Calculated properties

| crystal | space group | case | functional | remark | result |
|---|---|---|---|---|---|
| amorphous InGaO_x (In/Ga = 1/1) | - | O atom (neighbours In at 2.04 Å (which has 5 O), In at 2.07 Å (5 O), In at 2.10 Å (5 O); 2.58 Å from the defect) at an O vacancy (charge +2; the missing O was bonded to 3 In and 1 Ga; nearest metals In at 2.4 Å, In at 2.5 Å, Ga at 2.7 Å, In at 2.7 Å and Ga at 3.2 Å) | HSE06 ΔSCF on r2SCAN geometries | not checked against measurements; a learned potential made the glass; the structure isn't a minimum in HSE06; without the cell's charged background, about 0.2 eV higher per unit of positive charge | O 1s core-level shift (CLS) from the mean O binding energy in the pristine film -0.15 eV |
| alpha-Al2O3 | R-3c | C on Al's site next to Ge on Al's site, charge +1, spin 1/2, about C3 symmetry, nucleus: Ge with 6 O at 1.85 to 1.93 Å, part of the defect, 3.6 Å from the atom with the most spin | PBEsol on HSE06 geometries | - | ⁷³Ge NQCC (eQV_zz/h) -5.66 MHz; atomic spin population (Voronoi partitioning) 0.000 electrons |
| hexacoordinate site on the (01-12) face of GaF3 | - | reaction Ga(hfac)3* → Ga vacancy + Ga(hfac)3(g) at a top Ga atom (originally bonded to 6 F), 2.01 nm² supercell | r2SCAN+rVV10 | not checked against measurements; a state may be metastable | energy change on desorption of the etch product 2.83 eV |
| interstitial F in a-InGaZnO4 cooled at a rate of 270 K ps⁻¹ | - | mean of the values at the individual sites | r2SCAN + transition-state theory | a learned potential made the glass; not checked against measurements; a lower hop is often missed; one hop doesn't show how mobile it is | log₁₀(k/s⁻¹) for the lowest-barrier F hop to another site, q = -1, 100 °C 0.1; log₁₀(k/s⁻¹) for the lowest-barrier F hop to another site, q = -1, 250 °C 3.8; log₁₀(k/s⁻¹) for the lowest-barrier F hop to another site, q = -1, 400 °C 5.8 |